CrGa4Ge (Pnnm) by DFT (r2SCAN) → V/N 16.7 Å³ per atom
CoFeF6 (P6/m) by r²SCAN+U → V/N 15.3 Å³ per atom
MgIrO4 (Pnc2) by DFT (r2SCAN) → V/N 10.7 Å³ per atom
RuSiO5 (C2/m) by r²SCAN+rVV10 → V/N 13.6 Å³ per atom
Ca2MnAsO6 (Cc) by DFT (r2SCAN) → V/N 10.9 Å³ per atom
PdTe7O15 (P1) by HSE06+D3 → V/N 14.3 Å³ per atom
PrCuO3 (Pnma) by r²SCAN+U → V/N 11.4 Å³ per atom
MnPdGe2 (Cmc21) by DFT (r2SCAN) → V/N 17.3 Å³ per atom
Pt4Ge5 (P21/m) by DFT (r2SCAN) → V/N 17.4 Å³ per atom
PbTiO4 (Pca21) by r²SCAN+rVV10 → V/N 11.6 Å³ per atom
YCoO3 (yttrium orthocobaltite) (Cc) by DFT (r2SCAN) → V/N 12.3 Å³ per atom
MoSi (P4/nmm) by DFT (r2SCAN) → V/N 13.9 Å³ per atom
SrCu2Sn2Bi4 (P21/m) by DFT (r2SCAN) → V/N 28.3 Å³ per atom
K2Ba4Hf4RuOsO18 (P2/m) by DFT (r2SCAN) → V/N 13.7 Å³ per atom
Mn2PtAl (Pmn21) by DFT (r2SCAN) → V/N 14.3 Å³ per atom
GeTcO3 (R-3) by DFT (r2SCAN) → V/N 14.4 Å³ per atom